WC gives gallium phosphide (GaP) (#166) (remark: doubtful: it includes the strain energy of another functional's geometry) a relative energy vs. the sphalerite-type polymorph of 128.4 meV per atom.